{"formula": "LiRhGa2", "sg": "Fm-3m, no. 225", "case": "Fe at the Rh position (FeRh), 1 out of 8", "xc": "DFT (LDA)", "density of states within about 0.4 eV of the Fermi level [states/eV per atom]": 0.399, "spin polarisation near the Fermi level [%]": -1.78, "largest spin moment on one atom [μB]": 0.867}
{"formula": "PdAl2", "sg": "Fm-3m, no. 225", "case": "Ca at the Pd position (CaPd), dopant: Ca, 12.5%", "xc": "DFT (LDA)", "density of states within about 0.4 eV of the Fermi level [states/eV per atom]": 0.342}
{"formula": "Y5NiPb3", "sg": "P63/mcm", "case": "Au substituting for Ni, 1 in 4", "xc": "TASK", "density of states within about 0.4 eV of the Fermi level [states/eV per atom]": 0.581}
{"formula": "Sc5CO5", "sg": "C2/m, no. 12", "case": "(1 0 0) surface plane, 4.7 Å thick", "xc": "AM05", "work function [eV]": 2.12}
{"formula": "TiRu6Si5", "sg": "C2/m", "case": "neutral Ru vacancy (next to 6 Ru, 7 Si and 1 Ti), 36-atom cell", "xc": "DFT-r2SCAN", "mean outward shift of the defect site's first shell of neighbours [Å]": -0.063, "largest shift of a host atom [Å]": 0.148}
{"formula": "Y5Sc4Rh4", "sg": "I4/m, no. 87", "xc": "DFT-HSE06", "density of states within about 0.4 eV of the Fermi level [states/eV per atom]": 0.711}
{"formula": "fluorite-type platinum dialuminide", "case": "Cd at the Pt position (CdPt), 1 out of 16", "xc": "MS0", "density of states within about 0.4 eV of the Fermi level [states/eV per atom]": 0.359}
{"formula": "PtPdTe4", "sg": "C2/m", "xc": "DFT-r2SCAN", "energy of formation [eV per atom]": -0.38}
{"formula": "KErTe2", "sg": "R-3m, no. 166", "case": "(11-20) surface plane, 4.4 Å thick", "xc": "DFT-PBEsol", "mean distance to the nearest neighbour [Å]": 3.069, "distance between the film's outermost nuclei [Å]": 2.639, "shortest distance between two atoms [Å]": 2.924}
{"formula": "Ga3PAs2", "case": "(010) film, about 10 Å thick ({10-10} on the underlying hexagonal axes), with Sb for the outermost As", "xc": "DFT-HSE06", "computed band gap [eV]": 0.64}
{"formula": "La2Ru2Ga2C", "sg": "C2/m, no. 12", "case": "(1 0 0) surface plane, 12.9 Å thick", "xc": "r²SCAN+SOC", "work function [eV]": 3.64}
{"formula": "skippenite (Bi2Se2Te)", "sg": "R-3m, no. 166", "xc": "r²SCAN+D3(BJ)", "lattice constant a [Å]": 4.233, "lattice constant c [Å]": 29.80, "experiment": "a = 4.218, c = 29.24 Å (tetradymite type)"}
{"formula": "ScIrSn", "sg": "P-62m", "case": "(10-10) surface, 6.5 Å film", "xc": "DFT-r2SCAN", "work function [eV]": 3.93}
{"formula": "Nb3MoN4", "sg": "Amm2, no. 38", "xc": "MACE-MPA-0 (machine-learned potential)", "energy of formation [eV per atom]": -0.89}
{"formula": "TiNb4TaC6", "sg": "P1, no. 1", "case": "P at the C position (PC) (next to 3 Nb, 1 Ta and 2 Ti), 1 out of 18", "xc": "optB88-vdW", "density of states within about 0.4 eV of the Fermi level [states/eV per atom]": 0.346}
{"formula": "Fe6GaSi", "sg": "P4/mmm, no. 123", "xc": "PBEsol+DMFT", "largest lasting moment of a d shell in the paramagnet [μB]": 2.370, "largest instantaneous moment of a d shell [μB]": 2.635}
{"formula": "Pt4Ni3Ga", "sg": "I4/mmm, no. 139", "case": "(1 0 0) surface plane, 3.8 Å thick", "xc": "DFT-HSE06", "remark": "doubtful: the cells may be in different spin or electronic states, so their differences needn't come from the stated change", "density of states within about 0.2 eV of the Fermi level [states/eV per atom]": 0.271, "spin polarisation near the Fermi level [%]": -24.56, "largest spin moment on one atom [μB]": 1.389}
{"formula": "Sc3AgAl3Ge2", "sg": "P31m", "case": "neutral Al vacancy, 27-atom cell, from the pure elements", "xc": "PET-OMAD-S (machine-learned potential)", "defect formation energy [eV]": 0.78}
{"formula": "Zr3Nb2MoN6", "sg": "P-6m2, no. 187", "xc": "DFT-PBEsol", "energy of formation [eV per atom]": -1.40}
{"formula": "SiGe", "sg": "C2/m, no. 12", "case": "(0 0 1) surface plane, hydrogen-terminated film, 20.1 Å thick", "xc": "DFT (LDA)", "remark": "doubtful: the cell's symmetry or starting geometry may have kept it from a lower structure", "electron affinity [eV]": 3.94}
{"formula": "Ta5Pd", "sg": "P4/mmm", "case": "(110) surface, 7.0 Å film", "xc": "DFT-HSE06", "computed band gap [eV]": 0.00}
{"formula": "MgCd5Se2Te4", "sg": "P3m1, no. 156", "case": "Sb at the Te position (SbTe) (site 3 of 4), 1 out of 12", "xc": "DFT (LDA)", "remark": "doubtful: it includes the strain energy of another functional's geometry", "substitution energy [eV]": 2.05}
{"formula": "RhNiCu2", "sg": "I-4m2", "xc": "PET-OMat-S (machine-learned potential)", "remark": "without LO-TO splitting", "top optical phonon [cm⁻¹]": 255}
{"formula": "MgAgP", "sg": "F-43m", "xc": "PET-OMat-S (machine-learned potential)", "energy of formation [eV per atom]": -0.35}
{"formula": "LuPtSn", "sg": "P-62m, no. 189", "case": "(10-10) surface plane, 12.8 Å thick", "xc": "vdW-DF2", "remark": "doubtful: it includes the strain energy of another functional's geometry", "surface energy [J/m²]": 0.86}
{"formula": "orthorhombic SrSnO3", "sg": "Pnma", "case": "Lu substituting for Sr, 1 in 8", "xc": "MACE-MPA-0 (machine-learned potential)", "substitution energy [eV]": -1.35}
{"formula": "MgB2C2", "sg": "Pnnm, no. 58", "case": "neutral C-on-B antisite defect (CB), 60-atom supercell, referenced to the pure elements", "xc": "DFT-PBEsol", "defect formation energy [eV]": 1.47}
{"formula": "8H-zinc sulphide", "sg": "P6_3mc, no. 186", "case": "Ir at the Zn position (IrZn) (site 4 of 4), 1 out of 24", "xc": "DFT-HSE06", "lattice constant a [Å]": 3.837, "lattice constant c [Å]": 25.09, "mean distance from the doped site to its 4 nearest neighbours [Å]": 2.372, "change in volume per atom [%]": 0.169}
{"formula": "CuAl6", "sg": "I4/mmm", "case": "Co substituting for Cu, 1 in 5", "xc": "DFT-r2SCAN", "lattice constant a [Å]": 2.807, "lattice constant c [Å]": 26.66, "mean distance from the doped site to its 12 nearest neighbours [Å]": 2.611, "change in volume per atom [%]": -0.738}
{"formula": "PtNi2Ga", "sg": "I-4m2", "case": "(100) surface, 7.5 Å film", "xc": "DFT-r2SCAN", "surface energy [J/m²]": 2.03}
{"formula": "KZnSb", "sg": "P-6m2, no. 187", "case": "In at the Zn position (InZn), 1 out of 8", "xc": "MACE-MPA-0 (machine-learned potential)", "substitution energy [eV]": 0.58}
{"formula": "Y8O3N", "sg": "C222, no. 21", "xc": "DFT (LDA)", "computed band gap [eV]": 0.00}